First-principles data

Crystal, Functional, Remark, Result, expt.
Pm-3m MgAg(100) on R32 Ni3Se2(10-11), r²SCAN+rVV10, -, W_sep 1.48 J m⁻²; minimum interfacial distance 2.51 Å; contact potential difference Φ(MgAg) − Φ(Ni3Se2) -1.09 eV, -
TaB2(0001) (P6/mmm) on a ZrOS(110) (P2_13) substrate, r²SCAN+rVV10, this method failed a lab check: work of separation, W_sep 2.27 J m⁻², -
BN(0001) (P6_3/mmc) on a RbLaO2(0001) (R-3m) substrate, r²SCAN+rVV10, -, W_sep 0.19 J m⁻²; minimum interfacial distance 3.35 Å; interface dipole -0.02 eV, -
Fe(110) deposited on CaO(001) (rock salt type), r²SCAN+rVV10, this method failed a lab check: a work of adhesion's change between two substrates, "W_sep 1.00 J m⁻²; min(W_sep, 2γ_metal) 1.00 J m⁻²; Young–Dupré contact angle 130 degrees", "Fe on CaO: work of adhesion = 0.806 J/m² (liquid metal, in Ar, sessile drop contact angle)"